Calculated properties

Crystal & Case & Functional & Remark & Result \\
\hline
aqueous cleavage of the Si-O bond of Si(CH=CH2)(OH)2-OSiH3 (a cluster model of a low-k film or a silane's monolayer) by OH⁻ & with 3 extra explicit water molecules and 1 M etchant, via an associative route & ωB97M-V/SMD//B3LYP-D4 & this method missed its lab check & reactant complex (RC) electronic energy relative to infinitely separated reactants -86.4 kJ mol⁻¹; electronic energy change from the separated reactants to the first transition state (forming the Si-O bond) -34.6 kJ mol⁻¹; electronic energy of the adduct intermediate relative to the separated reactants -68.7 kJ mol⁻¹; electronic energy of the silicon–oxygen bond cleavage transition state (TS2) referenced to the infinitely separated reactants -49.8 kJ mol⁻¹; electronic energy of the post-reaction complex with respect to the separated reactants -88.3 kJ mol⁻¹ \\
Si-O bond breaking by H2O, with assistance from NH3, in the water-solvated Si(OSiH3)2(OH)-OSiH3 cluster model of SiO2 & with 3 extra explicit water molecules and 1 M etchant, via an associative route & ωB97M-V/SMD//B3LYP-D4 & this method missed its lab check & reactant complex (RC) electronic energy relative to infinitely separated reactants -53.6 kJ mol⁻¹; electronic energy of the first transition structure (Si–O formation accompanied by H transfer) measured from the reactants at infinite separation -14.9 kJ mol⁻¹; electronic energy of the adduct intermediate relative to the separated reactants -54.4 kJ mol⁻¹; electronic energy of the silicon–oxygen bond cleavage transition state (TS2) referenced to the infinitely separated reactants -19.8 kJ mol⁻¹; electronic energy of the post-reaction complex with respect to the separated reactants -53.6 kJ mol⁻¹ \\
the aqueous cleavage of the Ge-Ge bond of Ge(GeH3)(OH)2-GeH3 (a cluster model of germanium) by water (helped by H3PO4) & 3 further explicit waters, etchant at 1 mol/L, direct path with no adduct & ωB97M-V/SMD//B3LYP-D4 & this method missed its lab check & reactant complex (RC) electronic energy relative to infinitely separated reactants -56.9 kJ mol⁻¹; electronic energy of the first transition state relative to the separated reactants (Ge-O forms, Ge-Ge breaks and H transfer) 80.9 kJ/mol; electronic energy of intermediate IM (target bond cleaved, entering group bonded to the central atom) measured from the separated-reactant limit 75.3 kJ mol⁻¹; electronic energy of the second transition state (2 hydrogen transfers) with respect to the isolated reactants 93.7 kJ mol⁻¹; electronic energy of the post-reaction complex with respect to the separated reactants -41.3 kJ mol⁻¹ \\
the aqueous cleavage of the Al-O bond of Al(OH)2(H2O)-OAl(OH)2(H2O) (a cluster model of Al2O3) by H3PO4 & 3 further explicit waters, etchant at 1 mol/L, a path on which the metal first binds the new group & ωB97M-V/SMD//B3LYP-D4 & this method missed its lab check; includes the metal's uptake of water; the metal may hold too few waters; forms with a further bridge, which can be much lower, were left out & reactant complex (RC) electronic energy relative to infinitely separated reactants -107.9 kJ mol⁻¹; electronic energy change from the separated reactants to the first transition state (forming the Al-O bond) -73.3 kJ mol⁻¹; electronic energy of the intermediate (bond intact, new non-water ligand on the metal) relative to separated reactants -149.3 kJ mol⁻¹; electronic energy of the aluminum–oxygen bond cleavage transition state (TS2) referenced to the infinitely separated reactants -92.2 kJ mol⁻¹; electronic energy of the post-reaction complex with respect to the separated reactants -110.9 kJ mol⁻¹ \\
the aqueous cleavage of the Si-O bond of Si(OH)-O at a corner of the prism Si6O9, on the edge between its two triangles, whose other corners bear H (a cluster model of SiO2) by F⁻ & 3 further explicit waters, etchant at 1 mol/L, associative path & ωB97M-V/SMD//B3LYP-D4 & this method missed its lab check & reactant complex (RC) electronic energy relative to infinitely separated reactants -59.5 kJ mol⁻¹; electronic energy change from the separated reactants to the first transition state (forming the Si-F bond) -40.3 kJ mol⁻¹; electronic energy of the adduct intermediate relative to the separated reactants -67.7 kJ mol⁻¹; electronic energy of the silicon–oxygen bond cleavage transition state (TS2) referenced to the infinitely separated reactants -18.7 kJ mol⁻¹; electronic energy of the post-reaction complex with respect to the separated reactants -55.0 kJ mol⁻¹ \\
H3PO4-induced splitting of Si(OH)3-OSiF3 (SiO2 model cluster) at its Si–O bond under aqueous conditions & with 3 extra explicit water molecules and 1 M etchant, via an associative route & ωB97M-V/SMD//B3LYP-D4 & this method missed its lab check & reactant complex (RC) electronic energy relative to infinitely separated reactants -59.4 kJ mol⁻¹; electronic energy change from the separated reactants to the first transition state (forming the Si-O bond) -28.2 kJ mol⁻¹; electronic energy of the adduct intermediate relative to the separated reactants -41.1 kJ mol⁻¹; electronic energy of the second transition state (Si–O bond breaking with hydrogen transfer) with respect to the isolated reactants -2.3 kJ mol⁻¹; electronic energy of the post-reaction complex with respect to the separated reactants -44.0 kJ mol⁻¹ \\
cleavage of the Si–O bond by H2O2 (O–O bond retained) in water for the Si(OH)F2-OSiH3 cluster model of SiO2 & with 3 extra explicit water molecules and 1 M etchant, via an associative route & ωB97M-V/SMD//B3LYP-D4 & this method missed its lab check & reactant complex (RC) electronic energy relative to infinitely separated reactants -37.2 kJ mol⁻¹; electronic energy of the first transition structure (Si–O formation accompanied by H transfer) measured from the reactants at infinite separation -13.7 kJ mol⁻¹; electronic energy change from the separated reactants to the first intermediate (adduct) -20.7 kJ mol⁻¹; electronic energy of the second saddle point (H transfer) relative to the separated-reactant asymptote 4.4 kJ mol⁻¹; electronic energy of the addition intermediate Int2 relative to the separated-reactant asymptote -0.1 kJ mol⁻¹; relative electronic energy of TS3 (Si-O scission, separated reactants set to zero) 5.5 kJ mol⁻¹ \\
wet-etch step in which aqueous F⁻ breaks the Si-H bond on silicon (modeled as the cluster SiH(SiH3)2-H) & with 2 extra explicit water molecules and 1 M etchant, via an associative route & ωB97M-V/SMD//B3LYP-D4 & this method missed its lab check & reactant complex (RC) electronic energy relative to infinitely separated reactants -26.0 kJ mol⁻¹; electronic energy change from the separated reactants to the first transition state (forming the Si-F bond) -5.2 kJ mol⁻¹; electronic energy of the adduct intermediate relative to the separated reactants -16.1 kJ mol⁻¹; electronic energy of TS2 (Si–H bond cleavage and H transfer) relative to separated reactants 60.8 kJ mol⁻¹; electronic energy of the post-reaction complex with respect to the separated reactants -56.6 kJ mol⁻¹ \\
acidic hydrolysis of Si(SiH3)3–Br (a cluster model for Si after halogen-based etching) at its Si–Br bond by H3O⁺ in water & with 3 extra explicit water molecules and 1 M etchant, via an associative route & ωB97M-V/SMD//B3LYP-D4 & this method missed its lab check; a structure keeps a stray imaginary mode; probably too high, as the hydronium must stay beside the bond & reactant complex (RC) electronic energy relative to infinitely separated reactants -20.4 kJ mol⁻¹ \\
aqueous H2O2/F⁻ oxidation of the Si-Ge bond in a Si(GeH3)(OH)2-GeH3 cluster representing SiGe & 3 extra explicit H2O, preassociated etchant at 1 mol/L, multistep oxidation & ωB97M-V/SMD//B3LYP-D4 & this method missed its lab check & reactant complex (RC) electronic energy relative to infinitely separated reactants -54.1 kJ mol⁻¹; electronic energy change from the separated reactants to the first transition state (forming the Si-F bond) -30.9 kJ mol⁻¹; electronic energy change from the separated reactants to the first intermediate (adduct) -44.7 kJ mol⁻¹; relative electronic energy of the second intermediate (bond cleaved, new group at the center, separated reactants set to zero) -59.0 kJ mol⁻¹; electronic energy of the third transition state relative to the separated reactants (Ge-O forms, O-O breaks and 2 H transfers) 0.9 kJ/mol; electronic energy of the post-reaction complex with respect to the separated reactants -525.2 kJ mol⁻¹ \\
Si–O bond scission by HF(aq) at SiF2-O in the SiF2O(SiH2O) ring model of strained SiO2 & with 3 extra explicit water molecules and 1 M etchant, via an associative route & ωB97M-V/SMD//B3LYP-D4 & this method missed its lab check & reactant complex (RC) electronic energy relative to infinitely separated reactants -15.9 kJ mol⁻¹; electronic energy change from the separated reactants to the first intermediate (adduct) -80.3 kJ mol⁻¹; electronic energy of the second transition state relative to the separated reactants (Si-F forms and 2 H transfers) -47.9 kJ/mol; electronic energy of the addition intermediate Int2 relative to the separated-reactant asymptote -112.1 kJ mol⁻¹; electronic energy of the adduct (third intermediate) referenced to the infinitely separated reactants -121.6 kJ mol⁻¹; relative electronic energy of TS3 (Si-O scission, separated reactants set to zero) -112.0 kJ mol⁻¹ \\
aqueous cleavage of the Si-Si bond of Si(SiH3)(PH2)(OH)-SiH3 (a cluster model of silicon with phosphorus) by water & microsolvated by 3 additional waters, in pure water, associative channel & ωB97M-V/SMD//B3LYP-D4 & this method missed its lab check & reactant complex (RC) electronic energy relative to infinitely separated reactants -29.7 kJ mol⁻¹; ΔE_elec of TS1 (Si–O formation, 2 H transfers) vs. separated reactants 50.4 kJ mol⁻¹; electronic energy of the adduct intermediate relative to the separated reactants 41.6 kJ mol⁻¹; electronic energy of the second transition state relative to the separated reactants (Si-Si breaks and 2 H transfers) 56.2 kJ/mol; electronic energy of the post-reaction complex with respect to the separated reactants -119.7 kJ mol⁻¹ \\
the aqueous cleavage of the Si-O bond of Si(CH3)3-OSi(OH)3 (a cluster model of a silylated oxide or low-k film) by F⁻ with NH4⁺ & 3 further explicit waters, etchant at 1 mol/L, its parts already together, associative path & ωB97M-V/SMD//B3LYP-D4 & this method missed its lab check & reactant complex (RC) electronic energy relative to infinitely separated reactants -57.6 kJ mol⁻¹; electronic energy change from the separated reactants to the first transition state (forming the Si-F bond) 5.7 kJ mol⁻¹; electronic energy of the adduct intermediate relative to the separated reactants -0.2 kJ mol⁻¹; electronic energy of the silicon–oxygen bond cleavage transition state (TS2) referenced to the infinitely separated reactants 13.1 kJ mol⁻¹; electronic energy of the post-reaction complex with respect to the separated reactants -20.0 kJ mol⁻¹ \\
rupture of the SiH-Si backbond by HF2⁻ in an aqueous medium at a dimer of Si(100) modeled as a Si9 cage with H termination & 3 additional explicit water molecules, 1 M etchant, direct pathway without adduct formation & ωB97M-V/SMD//B3LYP-D4 & this method missed its lab check & reactant complex (RC) electronic energy relative to infinitely separated reactants -21.3 kJ mol⁻¹; electronic energy of the first transition state relative to the separated reactants (Si-F forms and Si-Si breaks) 56.6 kJ/mol; electronic energy of intermediate IM (target bond cleaved, entering group bonded to the central atom) measured from the separated-reactant limit 34.1 kJ mol⁻¹; electronic energy of the second transition state (2 hydrogen transfers) with respect to the isolated reactants 57.6 kJ mol⁻¹; electronic energy of the post-reaction complex with respect to the separated reactants -115.7 kJ mol⁻¹ \\
the aqueous cleavage of the Si-H bond of Si(AsH2)(SiH3)(OH)-H (a cluster model of silicon with arsenic) by OH⁻ & 3 further explicit waters, etchant at 1 mol/L, associative path & ωB97M-V/SMD//B3LYP-D4 & this method missed its lab check & reactant complex (RC) electronic energy relative to infinitely separated reactants -76.7 kJ mol⁻¹; electronic energy change from the separated reactants to the first transition state (forming the Si-O bond) -37.2 kJ mol⁻¹; electronic energy change from the separated reactants to the first intermediate (adduct) -74.1 kJ mol⁻¹; electronic energy of the silicon–hydrogen bond cleavage transition state (TS2) referenced to the infinitely separated reactants -18.3 kJ mol⁻¹; relative electronic energy of the second intermediate (bond cleaved, new group at the center, separated reactants set to zero) -40.5 kJ mol⁻¹; relative electronic energy of TS3 (H transfer, separated reactants set to zero) -35.9 kJ mol⁻¹ \\
wet-etch step in which aqueous F⁻ breaks the Si-H bond on silicon (modeled as the cluster Si(SiH3)3-H) & 3 additional explicit water molecules, 1 M etchant, direct pathway without adduct formation & ωB97M-V/SMD//B3LYP-D4 & this method missed its lab check & reactant complex (RC) electronic energy relative to infinitely separated reactants -32.9 kJ mol⁻¹; electronic energy of the transition state relative to the separated reactants (Si-F forms, Si-H breaks and H transfer) 83.6 kJ/mol; electronic energy of the post-reaction complex with respect to the separated reactants -39.3 kJ mol⁻¹ \\
Si-F bond breaking in SiF3-F (etchant: H3PO4, solvent: water) & with 3 extra explicit water molecules and 1 M etchant, via an associative route & ωB97M-V/SMD//B3LYP-D4 & this method missed its lab check & reactant complex (RC) electronic energy relative to infinitely separated reactants -27.7 kJ mol⁻¹; electronic energy of the first transition structure (Si–O formation accompanied by H transfer) measured from the reactants at infinite separation -23.6 kJ mol⁻¹; electronic energy change from the separated reactants to the first intermediate (adduct) -70.5 kJ mol⁻¹; relative electronic energy of TS2 (Si–O bond forming, separated reactants = 0) -55.2 kJ mol⁻¹; electronic energy of the addition intermediate Int2 relative to the separated-reactant asymptote -89.8 kJ mol⁻¹; relative electronic energy of TS3 (Si–F scission with H transfer, separated reactants = 0) -23.9 kJ mol⁻¹ \\
aqueous cleavage of the Si-O bond of Si(OH)-O at a corner of the cube Si8O12, whose other corners bear H (a cluster model of SiO2) by HF2⁻ & with 3 extra explicit water molecules and 1 M etchant, via an associative route & ωB97M-V/SMD//B3LYP-D4 & this method missed its lab check & reactant complex (RC) electronic energy relative to infinitely separated reactants -48.2 kJ mol⁻¹; electronic energy change from the separated reactants to the first transition state (forming the Si-F bond) -67.2 kJ mol⁻¹; electronic energy of the adduct intermediate relative to the separated reactants -70.7 kJ mol⁻¹; electronic energy of the second transition state (Si–O bond breaking with hydrogen transfer) with respect to the isolated reactants -16.9 kJ mol⁻¹; electronic energy of the post-reaction complex with respect to the separated reactants -50.7 kJ mol⁻¹ \\
oxidation of the Si–Ge linkage in the SiGe model compound Si(GeH3)2F–GeH3 with AcOOH in H2O & reactants plus 3 explicit H2O, etchant conc. 1 M, multistep oxidative route & ωB97M-V/SMD//B3LYP-D4 & this method missed its lab check & reactant complex (RC) electronic energy relative to infinitely separated reactants -36.9 kJ mol⁻¹; electronic energy of the first transition structure (Si–O formation accompanied by H transfer) measured from the reactants at infinite separation -12.8 kJ mol⁻¹; electronic energy of the adduct intermediate relative to the separated reactants -13.1 kJ mol⁻¹; electronic energy of the second transition state relative to the separated reactants (Ge-O forms, Si-Ge breaks, O-O breaks and 2 H transfers) 24.0 kJ/mol; electronic energy of the post-reaction complex with respect to the separated reactants -500.6 kJ mol⁻¹ \\
the aqueous cleavage of the Si-O bond of SiH2(SiH3)-OH (a cluster model of silicon) by H3PO4 & 3 further explicit waters, etchant at 1 mol/L, associative path & ωB97M-V/SMD//B3LYP-D4 & this method missed its lab check & reactant complex (RC) electronic energy relative to infinitely separated reactants -41.1 kJ mol⁻¹; electronic energy of the first transition structure (Si–O formation accompanied by H transfer) measured from the reactants at infinite separation -0.1 kJ mol⁻¹; electronic energy of the post-reaction complex with respect to the separated reactants -50.2 kJ mol⁻¹ \\
H3PO4-induced splitting of Si(OH)3-OSi(OH)3 (SiO2 model cluster) at its Si–O bond under aqueous conditions & with 3 extra explicit water molecules and 1 M etchant, via an associative route & ωB97M-V/SMD//B3LYP-D4 & this method missed its lab check & reactant complex (RC) electronic energy relative to infinitely separated reactants -70.3 kJ mol⁻¹; electronic energy change from the separated reactants to the first transition state (forming the Si-O bond) -27.5 kJ mol⁻¹; electronic energy change from the separated reactants to the first intermediate (adduct) -28.7 kJ mol⁻¹; electronic energy of the second saddle point (H transfer) relative to the separated-reactant asymptote -2.3 kJ mol⁻¹; electronic energy of the addition intermediate Int2 relative to the separated-reactant asymptote -3.7 kJ mol⁻¹; relative electronic energy of TS3 (Si-O scission, separated reactants set to zero) -5.1 kJ mol⁻¹ \\
cleavage of the Si–Si bond in the Si cluster model SiH2(OH)-SiH2OH by HF in water & with 3 extra explicit water molecules and 1 M etchant, via an associative route & ωB97M-V/SMD//B3LYP-D4 & this method missed its lab check & reactant complex (RC) electronic energy relative to infinitely separated reactants -36.7 kJ mol⁻¹; electronic energy change from the separated reactants to the first transition state (forming the Si-F bond) -13.9 kJ mol⁻¹; electronic energy change from the separated reactants to the first intermediate (adduct) -19.6 kJ mol⁻¹; second-transition-state electronic energy ΔE measured from the isolated reactants (Si–Si bond scission) 15.5 kJ mol⁻¹; relative electronic energy of the second intermediate (bond cleaved, new group at the center, separated reactants set to zero) 6.0 kJ mol⁻¹; relative electronic energy of TS3 (transfer of 4 H, separated reactants = 0) 19.0 kJ mol⁻¹ \\
attack of HCl(aq) that breaks the Si–N bond of SiF3-NHSiH3 (a cluster representing silicon nitride) & 3 additional explicit water molecules, 1 M preassociated etchant, associative pathway & ωB97M-V/SMD//B3LYP-D4 & this method missed its lab check & reactant complex (RC) electronic energy relative to infinitely separated reactants -28.7 kJ mol⁻¹; electronic energy change from the separated reactants to the first transition state (forming the Si-O bond) -19.5 kJ mol⁻¹; electronic energy change from the separated reactants to the first intermediate (adduct) -31.0 kJ mol⁻¹; electronic energy of the second transition state (2 hydrogen transfers) with respect to the isolated reactants -11.4 kJ mol⁻¹; electronic energy of the addition intermediate Int2 relative to the separated-reactant asymptote -75.6 kJ mol⁻¹; electronic energy of the third transition state relative to the separated reactants (Si-Cl forms and Si-N breaks) -8.1 kJ/mol \\
cleavage of the Y–O bond by aqueous F⁻ in the YCl2(H2O)-OY(OH)2(H2O) cluster model of Y2O3 & extra explicit waters: 3, etchant: 1 M, path: new group binds to the metal first & ωB97M-V/SMD//B3LYP-D4 & this method missed its lab check; includes the metal's uptake of water; the metal may hold too few waters; forms with a further bridge, which can be much lower, were left out & reactant complex (RC) electronic energy relative to infinitely separated reactants -178.8 kJ mol⁻¹; electronic energy change from the separated reactants to the first transition state (forming the Y-F bond) -158.7 kJ mol⁻¹; electronic energy of the intermediate (bond intact, new non-water ligand on the metal) relative to separated reactants -194.8 kJ mol⁻¹; electronic energy of the yttrium–oxygen bond cleavage transition state (TS2) referenced to the infinitely separated reactants -133.9 kJ mol⁻¹; electronic energy of the post-reaction complex with respect to the separated reactants -145.2 kJ mol⁻¹ \\
the aqueous cleavage of the Si-O bond of Si(OSiH3)2(CH3)-OSiH3 (a cluster model of a low-k organosilicate) by H2O2 (keeping its O-O bond) & 3 further explicit waters, etchant at 1 mol/L, associative path & ωB97M-V/SMD//B3LYP-D4 & this method missed its lab check & reactant complex (RC) electronic energy relative to infinitely separated reactants -28.3 kJ mol⁻¹; ΔE_elec of TS1 (Si–O formation, 2 H transfers) vs. separated reactants 38.6 kJ mol⁻¹; electronic energy of the adduct intermediate relative to the separated reactants 31.7 kJ mol⁻¹; Eel(TS2, Si–O breaking and 2 H transfers) − Eel(separated reactants) 37.8 kJ mol⁻¹; electronic energy of the post-reaction complex with respect to the separated reactants -9.9 kJ mol⁻¹ \\
Zr-N bond-breaking reaction in wet etching of an oxidized zirconium nitride surface (modeled as the cluster ZrF3-NHZr(OH)3) by aqueous OH⁻ & extra explicit H2O: 3, etchant: 1 mol/L, reaction type: hydrolysis & ωB97M-V/SMD//B3LYP-D4 & this method missed its lab check; includes the metal's uptake of water; the metal may hold too few waters; forms with a further bridge, which can be much lower, were left out & reactant complex (RC) electronic energy relative to infinitely separated reactants -296.0 kJ mol⁻¹; ΔE‡ for Zr–N cleavage relative to separated reactants -237.6 kJ mol⁻¹; electronic energy of the post-reaction complex with respect to the separated reactants -339.1 kJ mol⁻¹ \\
aqueous reaction between the HF2⁻ anion and SiH2(SiH3)-H (a cluster analogue of silicon) that breaks the Si–H bond & with 3 extra explicit water molecules and 1 M etchant, via an associative route & ωB97M-V/SMD//B3LYP-D4 & this method missed its lab check & reactant complex (RC) electronic energy relative to infinitely separated reactants -15.7 kJ mol⁻¹; ΔE_elec of TS1 (Si–F formation, 2 H transfers) vs. separated reactants 15.6 kJ mol⁻¹; electronic energy of the adduct intermediate relative to the separated reactants 11.0 kJ mol⁻¹; electronic energy of TS2 (Si–H bond cleavage and H transfer) relative to separated reactants 24.9 kJ mol⁻¹; electronic energy of the post-reaction complex with respect to the separated reactants -91.0 kJ mol⁻¹ \\
HO2⁻ oxidation of the germanium–hydrogen bond of Ge(GeH3)3-H, a cluster representing germanium, in aqueous medium & oxidation by a one-step mechanism, 1 mol dm⁻³ etchant, 3 explicit water molecules added & ωB97M-V/SMD//B3LYP-D4 & this method missed its lab check & reactant complex (RC) electronic energy relative to infinitely separated reactants -29.4 kJ mol⁻¹; electronic energy of the post-reaction complex with respect to the separated reactants -390.8 kJ mol⁻¹ \\
the aqueous cleavage of the Si-N bond of Si(CH3)2(NH2)-NHSiH3 (a cluster model of SiCN) by acid hydrolysis with H3O⁺ & 3 further explicit waters, etchant at 1 mol/L, associative path & ωB97M-V/SMD//B3LYP-D4 & this method missed its lab check & reactant complex (RC) electronic energy relative to infinitely separated reactants -95.6 kJ mol⁻¹; ΔE_elec of TS1 (Si–O formation, 2 H transfers) vs. separated reactants -55.9 kJ mol⁻¹; electronic energy change from the separated reactants to the first intermediate (adduct) -61.2 kJ mol⁻¹; electronic energy of the second saddle point (H transfer) relative to the separated-reactant asymptote -58.6 kJ mol⁻¹; electronic energy of the addition intermediate Int2 relative to the separated-reactant asymptote -125.7 kJ mol⁻¹; relative electronic energy of TS3 (Si-N scission, separated reactants set to zero) -106.0 kJ mol⁻¹ \\
HF-induced splitting of SiH(GeH3)(SiH3)-GeH3 (SiGe model cluster) at its Si–Ge bond under aqueous conditions & with 3 extra explicit water molecules and 1 M etchant, via an associative route & ωB97M-V/SMD//B3LYP-D4 & this method missed its lab check & reactant complex (RC) electronic energy relative to infinitely separated reactants -24.3 kJ mol⁻¹; ΔE_elec of TS1 (Si–F formation, 2 H transfers) vs. separated reactants 31.0 kJ mol⁻¹; electronic energy change from the separated reactants to the first intermediate (adduct) 30.4 kJ mol⁻¹; electronic energy of the silicon–germanium bond cleavage transition state (TS2) referenced to the infinitely separated reactants 60.4 kJ mol⁻¹; relative electronic energy of the second intermediate (bond cleaved, new group at the center, separated reactants set to zero) 51.4 kJ mol⁻¹; relative electronic energy of TS3 (H transfer, separated reactants set to zero) 55.0 kJ mol⁻¹ \\
reaction of H3O⁺(aq) with the SiO2 model cluster Si(OH)2F-OSiH3 that hydrolyzes the Si–O bond & 1 further explicit water, etchant at 1 mol/L, associative path & ωB97M-V/SMD//B3LYP-D4 & this method missed its lab check; with so few waters the separated reactants lie too high, so the etchant seems too reactive & reactant complex (RC) electronic energy relative to infinitely separated reactants -28.6 kJ mol⁻¹; electronic energy of the first transition structure (Si–O formation accompanied by H transfer) measured from the reactants at infinite separation 15.8 kJ mol⁻¹; electronic energy of the adduct intermediate relative to the separated reactants 14.0 kJ mol⁻¹; electronic energy of the post-reaction complex with respect to the separated reactants -5.9 kJ mol⁻¹ \\
reaction of H3O⁺(aq) with the Ta2O5 model cluster TaO(OH)2-OTaO(OH)2 that hydrolyzes the Ta–O bond & extra explicit H2O: 6, etchant: 1 mol/L, reaction type: hydrolysis & ωB97M-V/SMD//B3LYP-D4 & this method missed its lab check; includes the metal's uptake of water; the metal may hold too few waters; forms with a further bridge, which can be much lower, were left out & reactant complex (RC) electronic energy relative to infinitely separated reactants -199.3 kJ mol⁻¹; ΔE‡ for Ta–O cleavage relative to separated reactants -95.7 kJ mol⁻¹; electronic energy of the post-reaction complex with respect to the separated reactants -140.1 kJ mol⁻¹ \\